First-principles data

[r2SCAN] I4La2OsY2 (C2/c): density = 5.66 g/cc, energy above the convex hull of competing phases = 44 meV/atom, crystal binding energy relative to isolated atoms = 4.43 eV atom⁻¹
[r2SCAN] AsOS2Sb (P21/c): hole effective mass in the lightest direction = 0.76 mₑ, hole effective mass in the heaviest direction = 7.73 mₑ, valence-band DOS effective mass = 2.61 mₑ, separation ΔE between the top valence band and the next lower band at the hole band edge = 0.00 eV, closest approach in energy of the top valence band to the next lower band around the VBM = 0.00 eV, splitting between the spin-up and spin-down valence band maxima = 0.00 eV